Calculated properties

We ran LDA on TiMoTe4 in P-6m2 and found that its density of states N(E) averaged over approximately E_F ± 0.4 eV is 0.444 states/eV per atom. We ran HSE06@PBE on the (010) surface of GaAl2As3 in Imm2 (6.0 Å film) and found that its valence band maximum below the vacuum level is 5.5 eV. We ran RPBE on Zr2HfCN2 in P-3m1, #164 and found that its density of states N(E) averaged over approximately E_F ± 0.4 eV is 0.286 states/eV per atom. We ran PBE on Ta2NbVN4 in P3m1 (remark: doubtful: it includes the strain energy of another functional's geometry) and found that its E_f is -1.0 eV atom⁻¹. We ran vdW-DF-cx on the point defect Sn(Nb) in SbNbS4 in P-6m2, #187 (1/4 substitution) (remark: doubtful: it includes the strain energy of another functional's geometry) and found that its substitution energy E_sub is 3.5 eV. When Ga4In6P6SbAs3 in Pm, #6 is calculated with rSCAN (remark: doubtful: it includes the strain energy of another functional's geometry), the energy of mixing ΔE_mix (reference states: In3Ga2P3As2 and In3Ga2P3Sb2, both in space group Cm) is -2.581 meV per atom. We ran PBE+D3 on a neutral In-on-Ga antisite (site 2 of 2) in InGa2As3 in P3m1 (24-atom cell, from the pure elements) (remark: doubtful: it includes the strain energy of another functional's geometry) and found that its ΔE_f is 0.2 eV. Measurements on bulk ZnS (4H, P63mc) find a band gap of 3.85 eV. When 4H-ZnS (10-10) in P63mc, #186 (slab thickness = 13.3 Å) is calculated with r2SCAN, the calculated minimum vertical band gap is 2.297 eV. We ran r²SCAN+rVV10 on a sheet of 2H-MoTe2 in P63/mmc (4 layers) and found that its harmonic mean of the directional hole effective masses is 1.506 m_0. We ran r2SCAN on the neutral point defect V(Pt) (next to 10 Pt and 2 Ti) in Pt8Ti in I4/mmm, #139 (27-site supercell) and found that its density of states N(E) averaged over approximately E_F ± 0.4 eV is 0.764 states/eV per atom. We ran PBEsol on the point defect S(N) (next to 1 Ga and 3 In) in GaInN2 in P3m1, #156 (+1% biaxial strain in the (0001) plane (indexed on the ordered cell), 1 in 18) and found that its substitution energy E_sub is 1.0 eV. We ran PBE on the neutral point defect V(Al) (next to 4 As) in Al2Ga3As4Sb in Cm, #8 (30-site supercell) and found that its avg. 1NN radial relaxation around the defect (+ outward, − inward) is -0.149 angstrom and its displacement d_max of the most displaced host atom is 0.195 angstrom. We ran PBE+D3 on AlGaIn2AsP3 in Pmm2, #25 and found that its mean atomic volume is 24 Å3/atom. We ran PBE on AlCu2Co2 (001) in I4/mmm, #139 (slab thickness = 7.3 Å) and found that its mean nearest-neighbor separation is 2.463 angstrom, its separation of the film's two opposite outermost atomic planes is 5.755 angstrom and its minimum distance between any two atoms is 2.455 angstrom. When Sc2TaNbO8 in P2 is calculated with PBEsol, the calculated maximum bandgap in the neighbourhood of the Fermi energy is 3.695 eV and the calculated electronic gap between occupied and empty levels is 3.695 eV. When Pt5Ca in P6/mmm, #191 is calculated with PBEsol, the E_f is -0.5 eV atom⁻¹.